Computed values

Compound, Symmetry, Theory, Cell volume per atom [Å³ per atom]
TiAuGa, "Cmcm, no. 63", r2SCAN, 16.3